{"formula": "Ba₄I₃Te₂", "sg": "P3̄m1", "case": "(0001) facet", "xc": "r²SCAN+rVV10", "surface energy [J/m²]": 0.1}
{"formula": "CaCd2ZnSe4", "sg": "I-4", "xc": "r²SCAN+rVV10", "lattice thermal conductivity in its best direction at 300 K by the Boltzmann equation in r2SCAN [W/(m K)]": 2.11}
{"formula": "Cu₂S₅Sr₂Zr", "sg": "C2/m", "xc": "r2SCAN", "volume [Å³ per atom]": 21}
{"formula": "Na₂Pd₃Sn₅", "sg": "Cmc2₁", "xc": "r²SCAN, with independent particles", "film's extinction coefficient k at 193 nm": 1.78, "film's refractive index n at 193 nm": 1.07, "thickness for an optical density of 3 at 193 nm [nm]": 63}
{"formula": "Sc3SbTe2", "sg": "Immm", "xc": "Ziman's formula (on r²SCAN's electron-phonon coupling, with PBEsol's spin-orbit correction)", "rise of the phonon-limited resistivity with temperature at 300 K in r2SCAN, with any correction for spin-orbit coupling [% per K]": 0.357}
{"formula": "KPSe₅Ti", "sg": "C2/m", "xc": "r2SCAN", "lattice thermal conductivity along a at 300 K by the Boltzmann equation in r2SCAN [W/(m K)]": 0.37, "lattice thermal conductivity along b at 300 K by the Boltzmann equation in r2SCAN [W/(m K)]": 0.90, "lattice thermal conductivity along c at 300 K by the Boltzmann equation in r2SCAN [W/(m K)]": 0.37, "free path beyond which half of the heat is carried at 300 K by the Boltzmann equation in r2SCAN [nm]": 14.9, "mean lattice thermal conductivity with one isotope of each element at 300 K by the Boltzmann equation in r2SCAN [W/(m K)]": 0.56, "share of the heat-carrying phonons' scattering that is by four-phonon collisions at 300 K by the Boltzmann equation in r2SCAN [%]": 21.0}
{"formula": "Mn4Co3", "sg": "R-3", "xc": "r2SCAN", "magnetic moment [μB per atom]": 1.9}
{"formula": "Ge₂Li₆Zn", "sg": "C2/m", "case": "(201̄) facet", "xc": "r2SCAN", "surface energy [J/m²]": 0.4}
{"formula": "Fe₈O₉", "sg": "P1̄", "xc": "r²SCAN+U", "largest atomic moment [μB]": 3.95, "magnetisation [T]": 0.00, "lead of parallel spins over the best other order [meV per magnetic atom]": -49}
{"formula": "BaGeLi₂S₄", "sg": "I4̄2m", "experiment": "band gap = 3.66 eV (tetragonal)", "xc": "HSE06", "computed band gap [eV]": 3.2}
{"formula": "Se₂Zr", "sg": "P3̄m1", "xc": "HSE06+D3", "magnetic moment [μB per atom]": 0.0}
{"formula": "farringtonite-type Co₃O₈P₂", "xc": "r²SCAN+U", "formation energy [eV per atom]": -2.0}
{"formula": "Ruddlesden–Popper O₇Sr₃V₂", "xc": "r²SCAN+DMFT at 600 K with no U on the anions", "remark": "as a metal, which may be false", "daylight transmittance of a metal's 10 nm film by DMFT [%]": 91, "solar absorptance of a metal's flat surface by DMFT [%]": 77, "absorption coefficient at 633 nm by DMFT [per μm]": 3.1, "reflectance at 633 nm by DMFT [%]": 10, "gap of the paramagnet in DMFT's optics [eV]": 0.0}
{"formula": "C₄Hf₂Ti₃", "sg": "C2/m", "xc": "the bands' velocities (r²SCAN, with PBEsol's spin-orbit correction)", "plasma energy in r2SCAN [eV]": 3.49}
{"formula": "BiMoO₄", "sg": "P1̄", "case": "(11̄0) facet", "xc": "r2SCAN", "surface energy [J/m²]": 0.5}
{"formula": "Bi₆O₁₂V", "sg": "R3̄", "case": "(112̄0) facet", "xc": "r2SCAN", "remark": "perhaps lowered by a distortion", "surface energy [J/m²]": 0.1}
{"formula": "BiIn₂Te₃", "sg": "P3̄m1", "case": "start: r²SCAN", "xc": "G₀W₀@r²SCAN", "lifetime of electrons at 2 eV by G0W0 [fs]": 9.1, "inelastic mean free path of electrons at 2 eV by G0W0 [nm]": 6.9, "lifetime of holes at 2 eV by G0W0 [fs]": 10.0, "inelastic mean free path of holes at 2 eV by G0W0 [nm]": 6.4, "inelastic mean free path of electrons at 5 eV by G0W0 [nm]": 2.16}
{"formula": "AgHg2InSe4", "sg": "Cm", "xc": "HSE06", "computed least direct gap [eV]": 0.23, "computed band gap with spin-orbit coupling [eV]": 0.20}
{"formula": "BaMg2Sb2", "sg": "P-3m1", "xc": "r²SCAN+U", "shear modulus [GPa]": 27, "Young's modulus [GPa]": 67}
{"formula": "Y4Ir7Ge6", "sg": "Im-3m", "xc": "r2SCAN", "bulk modulus [GPa]": 171}
{"formula": "Fe₆GeMn", "sg": "Cmmm", "xc": "G₀W₀@PBEsol", "lifetime of electrons at 2 eV by G0W0 from PBEsol [fs]": 2.9, "inelastic mean free path of electrons at 2 eV by G0W0 from PBEsol [nm]": 0.7, "inelastic mean free path of electrons at 5 eV by G0W0 from PBEsol [nm]": 0.7, "lifetime of holes at 2 eV by G0W0 from PBEsol [fs]": 3.4, "inelastic mean free path of holes at 2 eV by G0W0 from PBEsol [nm]": 0.3, "ratio of majority to minority electrons' paths at 2 eV by G0W0 from PBEsol": 4.1}
{"formula": "As₂CaMgZn", "sg": "P3m1", "xc": "HSE06", "computed least direct gap [eV]": 1.60}
{"formula": "NaSb3O4Br2", "sg": "Amm2", "xc": "r²SCAN+rVV10", "magnetic moment [μB per atom]": 0.0}
{"formula": "baddeleyite (O₂Zr)", "experiment": "size of the birefringence = 0.07 (baddeleyite, single crystal, at 589 nm), refractive index = 2.2 (baddeleyite, at 589 nm)", "xc": "HSE06 with independent particles, at long wavelengths", "long-wave birefringence by independent particles on HSE06's bands": 0.075, "long-wave refractive index by independent particles on HSE06's bands": 2.07}